zinc manganese oxide (ZnMn₂O₄) (Fddd, orthorhombic) | r²SCAN+U | spacing between the uppermost valence band and the next one of like spin: 0.12 eV